Simulation summary

When ordered Sc₀.₂Al₀.₈N (#71) is calculated with LAK, the hole mass (harmonic mean over directions) is 0.509 m_e. We ran r2SCAN meta-GGA on RbNiO₆I (#149) (remark: doubtful) and found that its hole mass (harmonic mean over directions) is 4.219 m_e. When BaHfAs₂O₈ (#12) is calculated with DFT-LDA (remark: doubtful), the hole mass (harmonic mean over directions) is 3.782 m_e. When PbInAlF6 (P312) is calculated with rMS-RPBEl (remark: doubtful: it relaxed to a cell whose proportions differ from the given one's by over 8%), the hole mass (harmonic mean over directions) is 3.500 m_e. We ran DFT-LDA on Cs₂H₂Te (#15) (remark: doubtful) and found that its hole mass (harmonic mean over directions) is 2.327 m_e. We ran HSE06 hybrid DFT on MgBi₂O₄ (#12) (at 1.5 GPa) (remark: doubtful) and found that its hole mass (harmonic mean over directions) is 0.901 m_e. When Cs₂InH₅ (#123) is calculated with mTASK (remark: doubtful: the differences between the cells may be largely numerical noise or rounding), the hole mass (harmonic mean over directions) is 1.432 m_e. When CsAlAsH (#156) (+1.6% biaxial strain in the (0001) plane) is calculated with TM, the hole mass (harmonic mean over directions) is 1.206 m_e, the energy relative to the unstrained cell is 3.215 meV/atom and the mean in-plane stress, positive in tension is 1.356 GPa.